Calculations on a neutral Ga vacancy (VGa) in BaGaLaO₄ [I4mm] (supercell size: 35 atoms) with DFT-PBE yield a mean outward NN displacement Δr around the defect of 0.161 angstrom and a maximum host-atom displacement of 0.390 angstrom.

With DFT-r2SCAN, we obtain for a neutral Cd vacancy (VCd) in ordered Cd₀.₅Zn₀.₅O [P3m1] (supercell size: 36 atoms) a mean outward NN displacement Δr around the defect of 0.014 angstrom and a maximum host-atom displacement of 0.135 angstrom.

Calculations on neutral antisite Ge on the Si sublattice (GeSi) (next to 1 Ge and 3 Sn) in Ge₂Si₃Sn [P3m1] (supercell size: 24 atoms) with DFT-PBEsol yield a mean outward NN displacement Δr around the defect of 0.032 angstrom and a maximum host-atom displacement of 0.041 angstrom.

With DFT-r2SCAN, we obtain for a neutral O vacancy (VO) (site 4 of 4) in ordered Mg₀.₃₇₅Zn₀.₆₂₅O [Imm2] (supercell size: 32 atoms) a mean outward NN displacement Δr around the defect of -0.124 angstrom and a maximum host-atom displacement of 0.324 angstrom.

With DFT-PBE, we obtain for a neutral N vacancy (next to 3 Cr) in HfNbCrN3 [P3m1] (24-atom cell) (remark: doubtful: the cells may differ in a second way, such as a distortion that only some of them made, so their differences needn't come from the stated change) a mean outward NN displacement Δr around the defect of 0.143 angstrom and a maximum host-atom displacement of 0.300 angstrom.

With DFT-r2SCAN, we obtain for neutral antisite In on the Al sublattice (InAl) in Al₂InSb₃ [I4̄m2] (supercell size: 30 atoms) a mean outward NN displacement Δr around the defect of 0.126 angstrom and a maximum host-atom displacement of 0.130 angstrom.

With DFT-PBE, we obtain for a neutral Cd vacancy (VCd) (site 3 of 3) in Cd₃MgS₆Zn₂ [P1] (supercell size: 24 atoms) a mean outward NN displacement Δr around the defect of -0.040 angstrom and a maximum host-atom displacement of 0.152 angstrom.

Calculations on a neutral P vacancy (VP) (next to 6 Ag and 3 Ca) in AgCaP [P6̄2m] (supercell size: 27 atoms) with DFT-PBE yield a mean outward NN displacement Δr around the defect of -0.066 angstrom and a maximum host-atom displacement of 0.096 angstrom.